Calculated properties

Formula	Case	Functional	Remark	Si–H distance of the newly created bond at the product geometry [Å]
H-terminated Si0.5Ge0.5(100)-(2×1) with one H per dimer atom	etch step (*Si)Ge(OH)3 + H2O(g) + H2O(g) → *SiH + Ge(OH)4(g) + H2O(g) (H2O breaking the last Ge-Si back bond, with a second H2O as the proton's relay; once the site has reacted with 2 H2O), at the Ge atom initially coordinated to three O at 1.78, 1.79 and 1.80 Å and one Si at 2.39 Å, breaking the 2.39 Å bond, 1.22 nm² supercell	r2SCAN+rVV10	may include the relief of strain in an etched pit; one random arrangement of the alloy	1.49